Simulation summary

1. amorphous In-Ga-Zn oxide (In:Ga:Zn = 1:4:1), O atom (neighbours Ga at 1.85 Å (which has 4 O), Zn at 2.01 Å (4 O), In at 2.13 Å (6 O), Zn at 2.28 Å (4 O)), defect-free, quenched sample 1, 1 eV broadening, energy scale calibrated to ZnO's measured peak: LAK with a full core hole on r2SCAN geometries (remark: not checked against measurements; a learned potential made the glass) oxygen K-edge photoabsorption cross section at peak 1 of 2 1.03 Mb, σ_peak (O K-edge, 2nd of 2 peaks) 0.53 Mb
2. gas-phase dissociation GaCl2(iPr-amd)⁻ → GaCl2 + iPr-amd⁻, iPr-amd: N,N'-diisopropylacetamidinato: ωB97M-V//ωB97X-D3(BJ) (remark: not checked against measurements) ΔE_diss(0 K) 2.67 eV
3. amorphous indium-zinc oxide (1:2 In:Zn), In atom (bonded to 5 O at 2.05 to 2.23 Å), sample 4, generated by quenching, no defect introduced: r2SCAN meta-GGA (remark: such values missed their lab check, which had only other elements; a learned potential made the glass; the sign means little, as η is near 1) indium-115 quadrupolar coupling C_Q -235 MHz, electric-field-gradient (EFG) asymmetry η 0.91
4. the reaction CH2NH* → CH2N* + H* on Sc/Si-terminated ScSi(010) (axes c < a < b): RPBE//rev-vdW-DF2 activation energy from the adsorbed reactant 1.15 eV, transition-state energy relative to the gas-phase reactant 0.00 eV
5. rhombohedral Bi2Se3 (space group R-3m), Zn on Bi's site: r2SCAN+rVV10 QTAIM charge of the Zn atom with the defect in the -1 charge state 0.79 e
6. the intermediate in the aqueous cleavage of the Cd-Se bond of Cd(OH)(H2O)2-SeH (a cluster model of CdSe) by HF, 3 further explicit waters, etchant at 1 mol/L, a path on which the metal first binds the new group; at this point: with the bond whole and a new group other than water on the metal: B3LYP-D4/C-PCM Cd–Se(leaving group) distance 2.547 Å, Cd-F bond length (entering group) 2.199 Å, angle θ between the newly formed bond and the bond to the leaving group (LG) 123 deg
7. an O vacancy with added NH near the interface of amorphous Al2O3 on amorphous SiO2, 0.6 Å into the amorphous Al2O3 from interface 1: TASK (remark: one site in one model; shallow levels aren't counted) stable charge state q at E_F = E_V (amorphous Al2O3) 1 e, thermodynamically stable charge state for E_F at the a-Al2O3 CBM 0.00 e
8. dissociation of adsorbed CH3OH to adsorbed CH3 and OH on the Mo(110) surface with CO preadsorbed at a coverage of 7.1 nm⁻², 1.12 nm² surface supercell: rev-vdW-DF2 (remark: this method missed its lab check on clean surfaces' barriers; a lower path, on which other bonds change too, may exist; any barrier to entering the layer is left out) transition-state energy relative to the gas-phase reactant 0.08 eV
9. the reaction CH3CHCH2* → CH2CHCH2* + H* on N/Ti-terminated TiN(100): RPBE//rev-vdW-DF2 transition-state energy relative to the gas-phase reactant 1.51 eV
10. amorphous AlOF, ligand transfer F* + HCOOH → HCOO* + HF, which hands HCOO to a top Al atom (originally bonded to 4 F and 2 O), 1.39 nm² cell: RPBE//r2SCAN+rVV10 (remark: not checked against measurements; one site of one small amorphous model; other bonds change too; the product has a lower form; the starting site has a lower form) ΔE_r from isolated reactants to desorbed products 1.54 eV, ΔE_des of the gaseous product 0.99 eV
11. second intermediate in the aqueous cleavage of the Si-N bond of Si(NH2)3-NH2 (a cluster model of silicon nitride) by acid hydrolysis with H3O⁺, 4 further explicit waters, etchant at 1 mol/L, associative path; at this point: adduct: B3LYP-D4/C-PCM Si–N(leaving group) distance 1.725 Å, Si-O bond length (entering group) 1.785 Å, angle θ between the newly formed bond and the bond to the leaving group (LG) 94 deg
12. InAl3P4 (space group #215), niobium atom occupying an aluminum lattice site (Nb_Al), ordered alloy: r2SCAN with HSE06 band edges (remark: such peaks were too low in GaN) free-to-bound emission peak (radiative electron capture, initial q = +1) 1.15 eV
13. (001)-oriented polar orthorhombic Hf0.5Zr0.5O2 (space group Pca2_1) between short-circuited (110)-oriented tungsten electrodes, 8 cation planes thick, ordered alloy, bcc W strained to fit the film, abrupt single-domain model, polarization counted from cubic fluorite, with Pt in place of the metal of the electrode's first plane at its top interface, at the bottom electrode: LDA on r2SCAN+rVV10 geometries (remark: the same calculation in r2SCAN+rVV10 missed its lab check; an electrode reconstructed; includes any change in the interface's bonding) change in electron Schottky barrier height on polarization reversal (P away from minus toward the electrode) -0.29 eV
14. bcc W Σ9 (114)[1-10] symmetrical tilt grain boundary containing P, interstitial impurity, 1.17 impurity atoms per nm²: LAK + Landauer transport (remark: the same calculation in r2SCAN missed its lab check on pure metals' clean boundaries; may not be converged) solute-induced increase in specific grain boundary resistance 0.1 fΩ m², specific resistance 1.64 fΩ m², average electron reflection coefficient 55.7 %, Landauer G/A 0.3391 ×10¹⁵ S/m²
15. cubic indium monophosphide (space group #216), tin–hydrogen defect pair (Sn_In–H_i), charge 0, C3v symmetry, local vibrational mode: the 3rd highest of 4, mostly of atoms other than the defect's H, 2-fold degenerate: RPBE at r2SCAN's lattice (remark: may lie within the host's longitudinal optical band) harmonic vibrational frequency (64-site supercell, single k-point) 350 1/cm
16. Zn2SnO4 (P4122) with a 6.25% Ta fraction on the Sn sublattice (7.7×10²⁰ cm⁻³), periodic dopants in charge state q = 0, undoped lattice parameters from r2SCAN, w/o SOC: TASK on r2SCAN geometries (remark: not checked against measurements) rigid-band Fermi level above the CBM of the pristine host at the same electron density 0.888 eV, DOS at the Fermi level in the rigid-band approximation (undoped host, same electron density) 1.6e+21 per eV per cm³
17. bare Ir(111), ordered monolayer of the carboxylic acid C7HF5O2 (R-COOH → RCOO* + ½ H2, R = pentafluorophenyl), 3.14 molecules per nm², 2 per cell: optB88-vdW on rev-vdW-DF2 geometries (remark: not checked against measurements; a thicker slab probably binds a little more strongly) ΔE_rxn per molecule (vs uncoated surface + gas, negative if favourable) -1.39 eV
18. the gas-phase dissociation Hf(OMe)3(OSiMe3) → Hf(OMe)3 + OSiMe3: B2GP-PLYP-D3(BJ)//ωB97X-D3(BJ) (remark: not checked against measurements) BDE at 0 K 6.11 eV
19. Zn substituting for one Si atom at a depth of 3.4 Å in Si/Ti-terminated TiSi(210), axes b < c < a: RPBE on rescaled rev-vdW-DF2 geometries (remark: the same calculation in rev-vdW-DF2 missed its lab check on pure metals) substitution energy E_sub (Zn on the Si site, elemental solid reference states) 1.29 eV, impurity segregation energy, E(this site) − E(same site type 5.0 Å deep) 0.09 eV
20. corundum (aluminum(III) oxide), fluorine–zirconium defect pair (F_O–Zr_Al), charge -2, atom: Zr with 5 O at 2.10 to 2.47 Å, 1 F at 2.20 Å and 1 Al at 2.60 Å, part of the defect: HSE06 ΔSCF on r2SCAN geometries (remark: such values missed their lab check, which had only other elements) Zr 3d core-level shift with respect to Zr_Al in the +1 charge state -5.10 eV
21. PbF2 bulk phase (space group Fm-3m), etch reaction PbF2(s) + NH3(g) → PbF2(NH3)(g): HSE06-D3(BJ)//r2SCAN+rVV10 (remark: only r2SCAN+rVV10 has a lab check's verdict) energy of the overall reaction per atom removed 1.55 eV
22. a-InGaZnO (In:Ga:Zn = 1:2:1), O atom (bonded to 2 Ga and 1 Zn; 3.40 Å from the defect) at an O vacancy (charge +2; the missing O was bonded to 2 In and 1 Ga; nearest metals Ga at 2.4 Å, In at 2.4 Å, In at 2.4 Å, Zn at 3.0 Å and In at 3.6 Å): r2SCAN meta-GGA (remark: such values missed their lab check; a learned potential made the glass) NQCC C_Q for ¹⁷O 4.48 MHz, electric-field-gradient (EFG) asymmetry η 0.69
23. amino-functionalized (001) facet of monoclinic-phase HfO2, carrying 3.8 NH2 bridges and 3.8 OH bridges per nm², reacted MoF6 (split into F5Mo (on O) and F (on Hf)), at a coverage of 0.95/nm²: r2SCAN on r2SCAN+rVV10 geometries (remark: the surface is metastable, as it has a lower form; other products may be lower) vacuum level (VL) shift due to the adsorbate, referenced to the adsorbate-free surface 1.64 eV
24. tetragonal strontium titanium trioxide, osmium atom occupying a titanium lattice site (Os_Ti), charge +2, spin 1, about C1 symmetry, nucleus: O with 1 Os at 1.87 Å, 1 Ti at 2.15 Å and 2 Sr at 2.72 to 2.73 Å, 1.87 Å from the atom with the most spin, mean of 2 alike: DD-PBE0 on HSE06 geometries (remark: some of the distortion may be the host's own) isotropic hyperfine interaction with the oxygen-17 nucleus -2.47 MHz, ¹⁷O anisotropic hfi parameter (A∥ − a)/2 -9.43 MHz, ¹⁷O quadrupolar coupling constant C_Q 2.95 MHz, net unpaired spin inside the atomic Voronoi polyhedron 0.101 electrons
25. a-InGaZnO (In:Ga:Zn = 1:1:4), Zn atom (bonded to 4 O; 3.89 Å from the defect) (the higher in coupling of 2 such) at an O vacancy with one H 4.2 Å away (charge -1; as H on metal; the missing O was bonded to 1 In and 3 Zn; the metals nearest to the vacant site are Ga at 1.5 Å, In at 1.8 Å, Zn at 2.5 Å, Zn at 2.6 Å and Zn at 3.3 Å): r2SCAN meta-GGA (remark: such values missed their lab check; a learned potential made the glass; metals trap two of the electrons, and in HSE06 such forms are almost never as stable as charge +1) QCC C_Q for Zn-67 -21.5 MHz, electric-field-gradient (EFG) asymmetry η 0.66
26. reaction Ni(dmap)2* → Ni(dmap)* + dmap* on Ni/Si-terminated NiSi(111) precovered with 10.4 O per nm², 1.54 nm² cell, dmap: 1-dimethylamino-2-propoxide: optB88-vdW//rev-vdW-DF2 (remark: this method puts whole depositions too far uphill; the surface itself rearranges; the layer rearranges into a lower form than its reference; an adsorbed state may be short-lived; the layer has a lower arrangement that the search missed; may include a further rebuilding of the surface) surface reaction energy ΔE, each adsorbate in its own cell -3.27 eV
27. clean anatase TiO2(001), etch step HF(g) → F (on 1 Ti) + H (on 1 O), with the surface's Ti-O parted (HF splitting its H-F bond, starting over Ti and O), surface unit cell of 1.28 nm²: HSE06-D3(BJ)//r2SCAN+rVV10 (remark: not checked against measurements; the surface is metastable, as it has a lower form) reaction energy from the separated reactants to the product -2.69 eV
28. adsorbate-free Al(111), surface Al atom (bonded to 6 Al, and to O of the adsorbate; 0.4 Å above the adsorbate-free surface's top heavy atom) beside intact adsorbed AlMe2(OiPr), at a coverage of 0.91/nm²: r2SCAN+rVV10 minimum Al–Al bond length 2.82 Å, largest bond length d(Al–Al) 2.90 Å, substrate–adsorbate bond distance d(Al–O) 1.87 Å
29. gas-phase formation of Hf(NH2)2Cl2 and HCl from Hf(NH2)Cl3 and NH3 by protonolysis: CCSD(T)//ωB97X-D3(BJ) (remark: the same calculation in ωB97M-V missed its lab check on transition metals' reaction enthalpies) reaction enthalpy ΔH_r (298 K) 81.7 kJ/mol
30. the aqueous oxidation of the Si-H bond of Si(SiH3)3-H (a cluster model of silicon) by H2O2, 3 further explicit waters, etchant at 1 mol/L, one-step oxidation: ωB97M-V/SMD//B3LYP-D4 (remark: this method missed its lab check) activation free energy at 25 °C (largest rise from the reactants or any earlier minimum) 147.4 kJ/mol, log10 of the reaction rate per bond in 1/s from the Eyring equation at 25 °C with 1 M etchant -13.0, common logarithm of the per-bond second-order rate constant k_2 in L mol⁻¹ s⁻¹ (Eyring theory, 25 °C, infinite dilution) -13.0
31. rutile SnO2 (space group P42/mnm), Ta on Sn's site next to a vacancy of Sn, charge -2, spin 1/2, about C1 symmetry, nucleus: Sn with 6 O at 1.93 to 2.12 Å, 2.1 Å from the atom with the most spin: DD-PBE0 on HSE06 geometries (remark: the isotropic part lacks core polarization) isotropic ¹¹⁹Sn hyperfine coupling constant A_iso 152 MHz, A_dip(¹¹⁹Sn) (A∥ = A_iso + 2A_dip) 6.05 MHz
32. titanium diboride (TiB2) (space group #191), tantalum in an interstitial position (Ta_i): optB86b-vdW on r2SCAN geometries (remark: not checked against measurements; may not be converged with the cell's size; it pushes an atom of Ti off its site) solution energy of Ta relative to bulk Ta 11.21 eV